When O_Te in ordered Mg₀.₇₅Cd₀.₂₅Te (space group P4̄3m, cubic) (ordered phase of the alloy) is calculated with DD-RSH-CAM (remark: a charge may not be stable), the ZPL for capture of a valence-band hole (initial charge state -1) is 2.94 eV, the relaxation energy for hole capture in charge state -1 is 0.80 eV, the average phonon energy for hole capture in charge state -1 is 22 meV, the classical activation barrier to radiationless hole capture at a centre of charge -1 is 1.44 eV, the PL peak position for radiative hole capture by the -1 charge state is 2.14 eV and the photoluminescence linewidth at 300 K for recombination of a valence-band hole with the defect in charge state -1 is 0.49 eV.
We ran r2SCAN ΔSCF on r2SCAN+rVV10 geometries on an O atom (bonded to H and O, and to Ti of the surface) of intact adsorbed H2O2 on hydroxylated anatase TiO₂(001) at a terminal OH coverage of 4.7 nm⁻² (0.78 nm⁻² coverage) (remark: the real surface's full reconstruction is left out) and found that its initial-state O 1s chemical shift referenced to the substrate signal is 2.57 eV.
We ran LAK on r2SCAN geometries on an O atom (bonded to 1 In and 2 Zn; to 2 In and 2 Zn without the defect; 2.34 Å from the defect) at interstitial H (charge +1; as a hydroxyl; nearest metals In at 2.6 Å, In at 2.6 Å, In at 2.8 Å, Zn at 2.9 Å and Zn at 3.1 Å) in amorphous In-Zn mixed oxide with a molar In-to-Zn ratio of 1:1 (remark: such values missed their lab check; a learned potential made the glass) and found that its C_Q(¹⁷O) is 3.41 MHz.
When Pt migration by the interstitial mechanism in VN (space group P-6m2) is calculated with RPBE on r2SCAN geometries (remark: not checked against measurements), the migration barrier in all three dimensions is 1.17 eV and the solution energy at the highest saddle point, relative to bulk Pt is 14.13 eV.
We ran DFT-LDA on Y,V-codoped polar orthorhombic Hf₀.₅Zr₀.₅O₂ (Pca2₁) with 9.38% Y and 9.38% V on the cation sites (at zero stress, single quasirandom Hf₁₃Zr₁₃Y₃V₃O₆₄ supercell without domain walls, tensor axes: 1 long axis, 3 along P (P = 0 in fluorite)) (remark: not checked against measurements) and found that its elastic constant C44 is 67 GPa, its elastic constant C55 is 48 GPa and its elastic constant C66 is 78 GPa.
When the C interstitial near the SiO₂/Si(001) interface (model 2) (d = 1.3 Å into Si from interface 1, 3-fold Si coordination for q = +1, 3-fold for q = -2) is calculated with HISS (remark: one site in one model; includes a wider rearrangement of the stack; the defect moves or rebonds away from this site; the same calculation in HSE06 missed its lab check), the effective Hubbard correlation energy U of the defect at charge 0 is 1.62 eV.
When interstitial H near the amorphous SiO₂/β-Ga₂O₃(010) interface (5.3 Å into the β-Ga2O3 from interface 2, bonded to 1 O at charge +1, bonded to 1 O at charge -1, Fermi level at the VBM of β-Ga2O3, against H2 molecules) is calculated with HSE06 hybrid DFT (remark: one site in one model; not checked against measurements), the defect formation energy in charge state +1 is -3.01 eV.
When the pre-reaction complex of the gas-phase protolysis NiCl₂ + CH₃SH → Ni(CH₃S)Cl + HCl (total spin 1) is calculated with ωB97M-V//ωB97X-D3(BJ) (remark: not checked against measurements), the enthalpy minus the summed enthalpies of the isolated reactants, all at 298 K is -92.3 kJ/mol.
When CoAl (space group Pm-3m) (in tension along [221], other stresses relaxed) is calculated with DFT (PBEsol) (remark: not checked against measurements; in r2SCAN an instability sets in before the peak), the engineering strain corresponding to the ideal tensile strength is 22.5 %.
When an In atom (bonded to 5 O; 3.17 Å from the defect) at an O vacancy holding two H (charge 0; as two H on metals; the missing O was bonded to 3 In and 1 Zn; nearest metals In at 2.0 Å, In at 2.1 Å, In at 2.4 Å, Zn at 2.7 Å and In at 3.3 Å) in amorphous In-Zn oxide (In:Zn = 2:1) is calculated with r2SCAN meta-GGA (remark: such values missed their lab check, which had only other elements; a learned potential made the glass), the C_Q(¹¹⁵In) is 179 MHz and the ηQ is 0.33.
We ran rev-vdW-DF2 on Al(EtCp)Cl adsorbed on Al-terminated Ni2Al3(10-11) and found that its shortest adsorbate-surface Al-Al bond length is 2.64 Å, its shortest C-Al distance (adsorbate C, surface Al) is 2.08 Å, its shortest Cl-Al distance (adsorbate Cl, surface Al) is 2.38 Å, its longest C-C bond length in the adsorbate is 1.56 Å, its adsorbate Al–C bond length is 1.98 Å and its adsorbate Al–Cl bond length is 2.40 Å.
When the gas-phase protolysis Rh(CH3O)Cl2 + CH3OH → Rh(CH3O)2Cl + HCl is calculated with ωB97X-D3(BJ), the length of the reacting Rh–Cl bond in the first reactant is 2.18 Å, the Mayer bond order (MBO) of the reactive Rh–Cl bond in the first reactant is 1.01, the Rh partial charge in the first reactant (Hirshfeld scheme) is 0.48 e, the H–O interatomic distance for the bond undergoing reaction in the second reactant is 0.96 Å and the H-O Mayer BO (reacting bond, reactant 2) is 0.98.
When the reaction Ni(dmap)2* → Ni(dmap)* + dmap* on Ni/Si-terminated NiSi(111) precovered with 7.8 Ni per nm² (1.54 nm² cell, dmap: 1-dimethylamino-2-propoxide) is calculated with optB88-vdW//rev-vdW-DF2 (remark: the same calculation in rev-vdW-DF2 missed its lab check on clean surfaces' barriers; the barrier may be too high, as the path starts above the reactants' lowest state; DFT didn't follow the whole path), the transition-state energy relative to the adsorbed reactant is 0.39 eV and the transition-state energy relative to the gas-phase reactant is -3.08 eV.
When the band of the torsion of OH bonded to Hf (one mode per cell) at the reacting site after the step Hf-O-H* + AlMe3 → Hf-O-AlMe2* + CH4 (earlier: HfCl4 binds at O-H and loses Cl as HCl, then H2O replaces the grafted group's Cl with OH, releasing HCl (three times)) on α-cristobalite SiO2(101) with 4.9 single silanols per nm² (1.6 nm² cell) is calculated with rev-vdW-DF2 (remark: not checked against measurements; the product may have lower forms; less sure, as it couples to atoms that were held), the out-of-plane IR intensity per cell is 8.8 km/mol.
We ran ωB97X-D3(BJ) on the reactant adduct in the vapor-phase ligand-exchange step SnCl₂ + SiH(CH₃)₃ → SnHCl + SiCl(CH₃)₃ (spin multiplicity 1) and found that its interatomic distance R(Sn-Cl) for the bond cleaved during the reaction is 2.38 Å, its Mayer bond index of the Sn-Cl bond that the reaction cleaves is 0.91, its interatomic distance R(Si-H) for the bond cleaved during the reaction is 1.53 Å, its Mayer bond index of the Si-H bond that the reaction cleaves is 0.73, its d(Sn–H) for the bond formed by the reaction is 2.25 Å and its Mayer bond order of the new Sn–H bond made by the reaction is 0.19.
When N trapped at a vacancy in Re (space group P63/mmc) (vacancies in equilibrium, under 1 bar of N2, if no compound forms) is calculated with r2SCAN+rVV10 on rescaled r2SCAN geometries (remark: not checked against measurements), the log10 of the equilibrium concentration of dissolved N in atoms per host atom at 100 °C is -36.9, the log10 of the equilibrium concentration of dissolved N in atoms per host atom at 400 °C is -22.1 and the log10 of the equilibrium concentration of dissolved N in atoms per host atom at 800 °C is -15.2.
We ran HSE06 ΔSCF on r2SCAN+rVV10 geometries on a surface O atom (bonded to 2 Hf, and to O of the adsorbate; 2.3 Å below the adsorbate-free surface's top heavy atom) beside adsorbed atomic O on amorphous HfO2 with 6.7 F per nm² (coverage 0.84 per nm²) (remark: its lab check passed, but had no case like this; one small patch, and a learned potential made the glass; the surface is metastable, as it has a lower form; a bond of the surface opens; less sure, as electrons probably drifted into a level that the hole pulls down) and found that its O 1s core-level binding energy (CLBE, from the surface's pre-adsorption vacuum level, aligned to one measured peak) is 538.15 eV and its oxygen 1s core-electron binding energy shift (ΔCEBE) from the same level in the substrate is 2.52 eV.
When an O atom (bonded to 2 Ga and 1 Zn; 2.64 Å from the defect) at an O vacancy (charge +2; the missing O was bonded to 2 Ga and 1 Zn; nearest metals Ga at 1.7 Å, Ga at 2.0 Å, Zn at 2.3 Å, Ga at 2.6 Å and Ga at 2.7 Å) in amorphous Ga-Zn oxide (Ga:Zn = 1:1) is calculated with r2SCAN meta-GGA (remark: such values missed their lab check; a learned potential made the glass), the C_Q(¹⁷O) is 5.70 MHz and the ηQ is 0.27.
When an O atom (of a hydroxyl; neighbours Ga at 1.93 Å (which has 5 O), Ga at 2.11 Å (6 O), In at 2.62 Å (6 O); H at 0.982 Å; 0.98 Å from the defect) at interstitial H (charge +1; as a hydroxyl; nearest metals Ga at 2.4 Å, In at 2.6 Å, Ga at 2.6 Å, In at 2.9 Å and In at 2.9 Å) in amorphous In-Ga-Zn oxide (In:Ga:Zn = 3:1:1) (1 eV broadening, energy scale calibrated to ZnO's measured peak) is calculated with r2SCAN with a full core hole (remark: such values missed their lab check; a learned potential made the glass), the oxygen K-edge XAS onset (0.25 Mb cross-section threshold) is 533.75 eV, the center of mass of the O K-edge XAS spectrum between 528 and 548 eV is 539.41 eV and the position of the only O K-edge absorption peak is 538.2 eV.
We ran rev-vdW-DF2 on the reaction Hf(CH3)Cp2* → HfCp2* + CH3* on Hf/N-terminated HfN(100) (remark: this method puts whole depositions too far uphill) and found that its reaction energy with each species adsorbed separately is -0.15 eV.
When Ir_Ga in gallium mononitride (GaN) (charge +1, spin 1/2, about Cs symmetry, nucleus: N with 1 Ir at 1.97 Å and 3 Ga at 1.98 to 1.99 Å, 1.97 Å from the atom with the most spin) is calculated with PBEsol on HSE06 geometries, the ¹⁴N isotropic hyperfine coupling constant is 0.32 MHz, the axial part b of the ¹⁴N hyperfine interaction (A∥ = a_iso + 2b) is 2.94 MHz, the e²Qq/h (¹⁴N) is 2.34 MHz and the net unpaired spin inside the atomic Voronoi polyhedron is 0.062 electrons.
When Cd dissolved in ruthenium monosilicide (RuSi) (space group Pm3̄m, cubic) (Δμi ≤ 0 and vacancy E_f ≥ 0 as the only bounds on the rich limits, no limits from other compounds) is calculated with r2SCAN meta-GGA (remark: this method missed its lab check; may not be converged with the cell's size; this route is in doubt), the equilibrium activation energy for diffusion by the Ru vacancy mechanism, relative to its most stable site (Ru-rich limit) is 6.65 eV, the activation energy for Si-vacancy-mediated diffusion at equilibrium under Ru-rich conditions, referenced to the most stable site is 2.47 eV, the activation energy for Ru-vacancy-mediated diffusion at equilibrium under Si-rich conditions, referenced to the most stable site is 5.84 eV and the equilibrium activation energy for diffusion by the Si vacancy mechanism, relative to its most stable site (Si-rich limit) is 2.74 eV.
When the added Zn atom (originally bonded to 5 F) carrying 1 Br (the surface has 1 F fewer) on ZnF2(110) with one added ZnF2 unit (1.65 nm² cell) is calculated with r2SCAN+rVV10, the Bader partial charge on the zinc atom is 1.36 e, the Δz(Zn), outward positive is 0.09 Å, the shortest Zn–surface bond length is 1.92 Å and the remaining surface coordination of the Zn atom, ligands excluded is 4.
We ran DFT (PBEsol) on the band of the C-C stretch of CH3 bonded to C (mixed with the wag of CH2 bonded to C and Si; one mode per cell) at the reacting site after the step N-H* + Si(nPr)(OMe)3 → N-Si(nPr)(OMe)2* + MeOH on β-Si3N4(0001) with 6.0 NH2 and 6.0 NH per nm² (1.5 nm² cell) (remark: such values missed their lab check in r2SCAN+rVV10; the product may have lower forms) and found that its harm. freq. is 1029 1/cm.